Within GGA-PBEsol, Hg$_{4}$CdSe$_{2}$S$_{3}$ (C2, no. 5) is found to have a ΔE$_{mix}$ vs. I$\bar{4}$ CdHg$_{4}$Se$_{5}$ and I$\bar{4}$ CdHg$_{4}$S$_{5}$ of 4.124 meV per atom.

Within HSE, Hg$_{4}$CdSeS$_{4}$ (P1, no. 1) (remark: doubtful: it includes the strain energy of another functional's geometry) is found to have a ΔE$_{mix}$ vs. I$\bar{4}$ CdHg$_{4}$Se$_{5}$ and I$\bar{4}$ CdHg$_{4}$S$_{5}$ of 3.053 meV per atom.